Simulation summary

Calculations on wolframite-type ScTaO$_4$ (spin-restricted) with r²SCAN+U yield a crystallographic density D$_x$ of 6.89 g/cm3.
With DFT (r2SCAN), we obtain for YNbN$_2$ (space group I4$_1$/amd, #141) a crystallographic density D$_x$ of 7.05 g/cm3, an E$_{hull}$ (compound itself excluded from the hull) of 184 meV/atom, an E$_{coh}$ of 6.50 eV atom⁻¹ and a DOS at E$_F$ of 0.34 per eV per atom.
Calculations on IrSbTe (space group P213) with DFT (r2SCAN) yield a crystallographic density D$_x$ of 10.95 g/cm3, an E$_{hull}$ (compound itself excluded from the hull) of -89 meV/atom and an E$_{coh}$ of 4.45 eV atom⁻¹. Experimentally, it has a density of 11.2 g/cm³ (pyrite type, 298 K, ordered, X-ray density).
With DFT (r2SCAN), we obtain for ErMg2S3 (space group P-3m1) a crystallographic density D$_x$ of 4.66 g/cm3, an E$_{hull}$ (compound itself excluded from the hull) of 78 meV/atom and a DOS at E$_F$ of 0.19 per eV per atom.
Calculations on Cu$_3$SeS$_2$ (space group Imm2, #44) with DFT (r2SCAN) yield a crystallographic density D$_x$ of 5.10 g/cm3, an E$_{hull}$ (compound itself excluded from the hull) of 17 meV/atom, an E$_{coh}$ of 3.60 eV atom⁻¹ and a DOS at E$_F$ of 0.81 per eV per atom.
With r²SCAN+rVV10, we obtain for IrPdPt (space group P$\bar{3}$m1, #164) a crystallographic density D$_x$ of 18.71 g/cm3, an E$_{hull}$ (compound itself excluded from the hull) of 26 meV/atom, an E$_{coh}$ of 6.06 eV atom⁻¹ and a DOS at E$_F$ of 1.23 per eV per atom.
With r²SCAN+rVV10, we obtain for Pb$_4$SbP$_3$ (space group P$\bar{3}$, #147) a crystallographic density D$_x$ of 7.08 g/cm3, an E$_{hull}$ (compound itself excluded from the hull) of 3 meV/atom and an E$_{coh}$ of 3.27 eV atom⁻¹.
With DFT (r2SCAN), we obtain for W3N (space group R-3c) a crystallographic density D$_x$ of 17.77 g/cm3, an E$_{hull}$ (compound itself excluded from the hull) of 206 meV/atom, an E$_{coh}$ of 7.21 eV atom⁻¹ and a DOS at E$_F$ of 0.53 per eV per atom.
With rev-vdW-DF2, we obtain for PoCO$_3$ (space group R3m, #160) a crystallographic density D$_x$ of 5.84 g/cm3 and an E$_{hull}$ (compound itself excluded from the hull) of 122 meV/atom.
Calculations on half-Heusler MgAgAs with DFT (r2SCAN) yield a crystallographic density D$_x$ of 5.70 g/cm3, an E$_{hull}$ (compound itself excluded from the hull) of 189 meV/atom, an E$_{coh}$ of 2.74 eV atom⁻¹ and a DOS at E$_F$ of 0.05 per eV per atom.
Calculations on β-AgBiSe$_2$ with r²SCAN+rVV10 yield a crystallographic density D$_x$ of 8.08 g/cm3 and an E$_{coh}$ of 3.11 eV atom⁻¹. Measurements on AgBiSe2 (P-3m1) find a density of 7.95 g/cm³ (300 K, X-ray density).
With DFT (r2SCAN), we obtain for TiV$_6$O$_8$F$_6$ (space group C2/m, #12) a crystallographic density D$_x$ of 3.79 g/cm3, an E$_{hull}$ (compound itself excluded from the hull) of 53 meV/atom, an E$_{coh}$ of 5.86 eV atom⁻¹ and a DOS at E$_F$ of 0.12 per eV per atom.
Calculations on Mg$_6$Se$_7$ (space group P$\bar{3}$m1, #164) with r²SCAN+rVV10 yield a crystallographic density D$_x$ of 4.22 g/cm3, an E$_{hull}$ (compound itself excluded from the hull) of 48 meV/atom and an E$_{coh}$ of 3.61 eV atom⁻¹.
With DFT (r2SCAN), we obtain for CoB (space group Cmcm) a crystallographic density D$_x$ of 7.58 g/cm3, an E$_{coh}$ of 5.73 eV atom⁻¹ and a DOS at E$_F$ of 0.299 per eV per atom. When CoB (orthorhombic, Pnma) is measured, the density is 7.32 g/cm³.
With DFT (r2SCAN), we obtain for CuTaSe$_2$ (space group P6$_3$mc, #186) a crystallographic density D$_x$ of 8.95 g/cm3, an E$_{hull}$ (compound itself excluded from the hull) of 111 meV/atom and an E$_{coh}$ of 4.82 eV atom⁻¹.
With DFT (r2SCAN), we obtain for Zn2TeS (space group Cm) a crystallographic density D$_x$ of 5.08 g/cm3, an E$_{hull}$ (compound itself excluded from the hull) of 50 meV/atom and an E$_{coh}$ of 2.77 eV atom⁻¹.
Calculations on Mg$_2$ZnS$_3$ (space group Cc, #9) with DFT (r2SCAN) yield a crystallographic density D$_x$ of 2.70 g/cm3, an E$_{hull}$ (compound itself excluded from the hull) of 29 meV/atom and an E$_{coh}$ of 3.70 eV atom⁻¹.
Calculations on HfSn$_2$SeS$_3$ (space group Pnma, #62) with r²SCAN+rVV10 yield a crystallographic density D$_x$ of 5.74 g/cm3, an E$_{hull}$ (compound itself excluded from the hull) of 58 meV/atom and an E$_{coh}$ of 4.66 eV atom⁻¹.
Calculations on YBeSi (space group I4$_1$md, #109) with DFT (r2SCAN) yield a crystallographic density D$_x$ of 3.98 g/cm3, an E$_{hull}$ (compound itself excluded from the hull) of 24 meV/atom, an E$_{coh}$ of 4.88 eV atom⁻¹ and a DOS at E$_F$ of 0.39 per eV per atom.
Calculations on AgNb$_6$S$_8$ (space group P$\bar{6}$, #174) with DFT-PBEsol yield a crystallographic density D$_x$ of 5.92 g/cm3 and a DOS at E$_F$ of 0.43 per eV per atom.
With DFT (r2SCAN), we obtain for Cd$_2$B$_9$N$_9$ (space group P$\bar{6}$, #174) a crystallographic density D$_x$ of 3.37 g/cm3, an E$_{hull}$ (compound itself excluded from the hull) of 15 meV/atom, an E$_{coh}$ of 6.27 eV atom⁻¹ and a DOS at E$_F$ of 0.04 per eV per atom.
Calculations on demicheleite-(I) (BiSI) with DFT (r2SCAN) yield a crystallographic density D$_x$ of 6.22 g/cm3 and an E$_{coh}$ of 2.65 eV atom⁻¹. When BiSI (Pnma) is measured, the density is 6.6 g/cm³ (paraelectric phase I).
Calculations on LiAlTi2N4 (space group P2/m) with DFT (r2SCAN) yield a crystallographic density D$_x$ of 4.28 g/cm3, an E$_{hull}$ (compound itself excluded from the hull) of 139 meV/atom and an E$_{coh}$ of 5.69 eV atom⁻¹.
Calculations on AuGe (space group Pmma, #51) with DFT (r2SCAN) yield a crystallographic density D$_x$ of 10.94 g/cm3, an E$_{hull}$ (compound itself excluded from the hull) of 43 meV/atom, an E$_{coh}$ of 3.59 eV atom⁻¹ and a DOS at E$_F$ of 0.18 per eV per atom.